First-principles data

* tetragonal perovskite SnTiO₃ (P4mm, no. 99): TASK median optical transition energy 7.375 eV
* TiTa2NbMo4 (R-3m), neutral Nb vacancy, 32-atom cell, from the pure elements: DFT (PBEsol) formation energy E_f 4.34 eV
* Mn2AlO6 (P-31m), (10-10) surface, 4.1 Å film: MACE-MPA-0 (machine-learned potential) surface energy σ 1.86 J/m2
* RbAmCO₅ (P6₃/mmc, no. 194), neutral carbon vacancy, vs. pure elements, 48 atoms/cell: N12 (remark: doubtful: it includes the strain energy of another functional's geometry) formation energy E_f 6.65 eV